compound	theory	net moment [μB per atom]
pyrochlore-type Am2Zr2O7	r²SCAN	1.09